First-principles data

compound	symmetry	system	theory	result
AlN	F-43m	+3% uniaxial strain along [001]	PBEsol	E_strained − E_unstrained 5.450 meV/atom; longitudinal stress in uniaxial tension (+) or compression (−) 5.872 GPa
CaFe2O4-type strontium indium oxide	-	+1.6% (001) biaxial strain, out-of-plane dimension fixed	PBEsol	E_strained − E_unstrained 6.503 meV/atom; average in-plane normal stress (+ tensile, − compressive) 4.750 GPa
orthorhombic copper germanium selenide	-	(001)-plane biaxial strain: -1%	HSE06	E_strained − E_unstrained 1.074 meV/atom; average in-plane normal stress (+ tensile, − compressive) -0.795 GPa
scheelite-type barium molybdate(VI)	-	(001)-plane biaxial strain: -0.75%	PET-OMat-S (machine-learned potential)	E_strained − E_unstrained 0.583 meV/atom; average in-plane normal stress (+ tensile, − compressive) -0.724 GPa
SrGa₄O₇	C2/c, no. 15	-0.75% uniaxial deformation along [010]	r²SCAN	E_strained − E_unstrained 0.315 meV/atom; longitudinal stress in uniaxial tension (+) or compression (−) -0.953 GPa
Sc2Se3	Immm	-0.5% uniaxial strain along [010]	PBEsol	E_strained − E_unstrained 0.326 meV/atom; longitudinal stress in uniaxial tension (+) or compression (−) -0.785 GPa
B20 ruthenium monosilicide	-	(001)-plane biaxial strain: +2.25%	r²SCAN	E_strained − E_unstrained 11.82 meV/atom; average in-plane normal stress (+ tensile, − compressive) 6.467 GPa
MgLi₂SiTe₄	I-42m, no. 121	-1% uniaxial deformation along [100]	r²SCAN+SOC	E_strained − E_unstrained 0.213 meV/atom; longitudinal stress in uniaxial tension (+) or compression (−) -0.221 GPa